Computed values

compound, case, functional, remark, result
fragmentation of adsorbed SiH2Cl2 into adsorbed SiHCl2 and one hydrogen adatom on the Si-terminated (111) face of C54 TiSi2 precovered with bromine at an areal density of 8.8 atoms/nm², slab area 1.36 × 10⁻¹⁴ cm² per cell, RPBE//rev-vdW-DF2, "the surface itself rearranges; the layer rearranges into a lower form than its reference; the layer has a lower arrangement that the search missed; counts from the reactant's rearranged layer; the top may be too high, as its layer is in a higher form than the reactant's; the search may have missed a lower arrangement of the layer; may include a further rebuilding of the surface; the layer is metastable; the reactant is unbound in this method, so this means little", activation barrier from the adsorbed reactant 2.87 eV
CHCHCCCH2CHC* dissociation to CCHCH2CCCHC* + H* at the (111) surface of iridium, -, rev-vdW-DF2, this method missed its lab check, activation barrier from the adsorbed reactant 0.81 eV
BF3* dissociation to BF2* + F* at the (111) surface of molybdenum, -, optB88-vdW//rev-vdW-DF2, the same calculation in rev-vdW-DF2 missed its lab check, activation barrier from the adsorbed reactant 0.32 eV; energy of the transition state relative to the gas-phase reactant -0.91 eV
reaction Ru(C2H5)Cp(CO)2* → Ru(cyclo[CCHCHCHCH])(C2H5)(CO)2* + H* on Ru(0001) precovered with 10.1 H per nm², slab area 1.59 × 10⁻¹⁴ cm² per cell, r²SCAN+rVV10//rev-vdW-DF2, the same calculation in rev-vdW-DF2 missed its lab check on clean surfaces' barriers; the search may have missed a lower arrangement of the layer, "activation barrier from the adsorbed reactant 0.38 eV; energy of the transition state relative to the gas-phase reactant -2.53 eV; energy of the transition state less that on the clean surface, both relative to the gas 0.63 eV"
formation of surface-bound cyclopentadienyl and SiCl from adsorbed cyclo[CH(SiCl)CHCHCHCH] on the Ni termination of δ-Ni2Si(100) (lattice constants b < a < c), -, r²SCAN+rVV10//rev-vdW-DF2, the same calculation in rev-vdW-DF2 missed its lab check, activation barrier from the adsorbed reactant 0.67 eV
the reaction NiCp2* → Ni(cyclo[CCHCHCHCH])(Cp)* + H* on Ni/Si-terminated NiSi(111) precovered with 1.3 (Cp) per nm², 1.54 nm² cell, optB88-vdW//rev-vdW-DF2, the same calculation in rev-vdW-DF2 missed its lab check on clean surfaces' barriers, "activation barrier from the adsorbed reactant 0.73 eV; energy of the transition state less that on the clean surface, both relative to the gas 0.08 eV"
reaction Ni(acac)* → Ni* + acac* on Al/Ni-terminated NiAl(110) precovered with 6.4 O per nm², "0.94 nm² cell, acac: acetylacetonate", rev-vdW-DF2, this method missed its lab check on clean surfaces' barriers; the surface itself rearranges; the saddle has no imaginary mode on a rigid slab; the search may have missed a lower arrangement of the layer, activation barrier from the adsorbed reactant 0.64 eV
RuCl(CO)(a) → RuCl(a) + CO(a) on the (110) face of CsCl-prototype RuSi terminated by both Ru and Si, -, rev-vdW-DF2, this method missed its lab check, activation barrier from the adsorbed reactant 0.80 eV
surface dissociation step AlCl4* + * → AlCl3* + Cl* on Al/Co-terminated CoAl(110), -, optB88-vdW//rev-vdW-DF2, "the same calculation in rev-vdW-DF2 missed its lab check; a bond is so stretched that an adsorbate may be little more than its pieces; the barrier may be too low, as DFT didn't follow the whole path", activation barrier from the adsorbed reactant 0.35 eV
SiI4_ads → SiI3_ads + I_ads on silicon-terminated tetragonal MoSi2(112), -, r²SCAN+rVV10//rev-vdW-DF2, the same calculation in rev-vdW-DF2 missed its lab check; an adsorbate has partly split; the saddle is mainly another motion than the bond's breaking, activation barrier from the adsorbed reactant 0.77 eV
"PtSi(011) surface reaction cyclo[CH2CH2CHCHCH2CHCHCH]* → cyclo[CH2CHCHCHCH2CHCHCH]* + H* (silicon termination, unit cell with b < a < c)", -, r²SCAN+rVV10//rev-vdW-DF2, the same calculation in rev-vdW-DF2 missed its lab check; the surface itself rearranges, activation barrier from the adsorbed reactant 0.92 eV
surface decomposition of CH2NH2* to CH2NH* + H* on the Al termination of RuAl(100), -, rev-vdW-DF2, this method missed its lab check, activation barrier from the adsorbed reactant 1.03 eV
conversion of adsorbed cyclopentadiene to surface-bound cyclopentadienyl and atomic hydrogen on the Co/Si-terminated (100) face of CoSi, -, rev-vdW-DF2, this method missed its lab check, activation barrier from the adsorbed reactant 0.67 eV; energy of the transition state relative to the gas-phase reactant -0.90 eV
reaction CO* → C* + O* on Si-terminated CoSi2(111) precovered with 3.6 CO per nm², slab area 1.12 × 10⁻¹⁴ cm² per cell, rev-vdW-DF2, this method missed its lab check on clean surfaces' barriers, "activation barrier from the adsorbed reactant 2.19 eV; reverse activation barrier from the separately adsorbed products 0.57 eV; energy of the transition state relative to the gas-phase reactant 1.28 eV; energy of the transition state less that on the clean surface, both relative to the gas 0.66 eV"
reaction Rh(cod)(Cp)* → Rh(cod)* + (Cp)* on Rh(111) precovered with 5.1 O per nm², "1.57 nm² cell, cod: 1,5-cyclooctadiene", optB88-vdW//rev-vdW-DF2, the same calculation in rev-vdW-DF2 missed its lab check on clean surfaces' barriers; the saddle is mainly another motion than the bond's breaking, activation barrier from the adsorbed reactant 0.46 eV
the reaction CNH* → CN* + H* on Si-terminated Mo3Si(110), -, RPBE//rev-vdW-DF2, -, activation barrier from the adsorbed reactant 1.02 eV
the reaction CH2N* → CH2* + N* on Si-terminated MnP-type RhSi(011) (axes b < a < c), -, RPBE//rev-vdW-DF2, -, activation barrier from the adsorbed reactant 2.22 eV
W(CH3)4* → W(CH3)3* + CH3* on W(110), -, optB88-vdW//rev-vdW-DF2, the same calculation in rev-vdW-DF2 missed its lab check, activation barrier from the adsorbed reactant 0.06 eV
reaction Ta(Cp)* → Ta(cyclo[CCHCHCHCH])* + H* on N-terminated ε-TaN(10-11), -, rev-vdW-DF2, this method missed its lab check, activation barrier from the adsorbed reactant 0.62 eV
the reaction AlCpCl2* → AlCpCl* + Cl* on Al/Ir-terminated IrAl(110), -, r²SCAN+rVV10//rev-vdW-DF2, the same calculation in rev-vdW-DF2 missed its lab check; the saddle has no imaginary mode on a rigid slab, activation barrier from the adsorbed reactant 0.31 eV; energy of the transition state relative to the gas-phase reactant -3.25 eV
reaction Cu(Cp)* → Cu(cyclo[CCHCHCHCH])* + H* on Al-terminated θ-CuAl2(001), -, optB88-vdW//rev-vdW-DF2, the same calculation in rev-vdW-DF2 missed its lab check, activation barrier from the adsorbed reactant 1.41 eV
CH3C(O)NCH2* dissociation to CH3C(O)NCH* + H* at the (111) surface of copper, -, optB88-vdW//rev-vdW-DF2, the same calculation in rev-vdW-DF2 missed its lab check, activation barrier from the adsorbed reactant 1.38 eV; energy of the transition state relative to the gas-phase reactant 0.06 eV
the reaction MoO2(NH2)* → MoO2* + NH2* on Mo/N-terminated β-Mo2N(001), -, r²SCAN+rVV10//rev-vdW-DF2, the same calculation in rev-vdW-DF2 missed its lab check, activation barrier from the adsorbed reactant 0.65 eV
surface decomposition of CH3Br* to CH3* + Br* on the Al termination of Al3Ti(110), -, optB88-vdW//rev-vdW-DF2, the same calculation in rev-vdW-DF2 missed its lab check, activation barrier from the adsorbed reactant 0.57 eV; energy of the transition state relative to the gas-phase reactant 0.17 eV
decomposition of adsorbed CHC to adsorbed CH and adsorbed atomic carbon on N/Ti-terminated TiN(100), -, r²SCAN+rVV10//rev-vdW-DF2, the same calculation in rev-vdW-DF2 missed its lab check, activation barrier from the adsorbed reactant 2.09 eV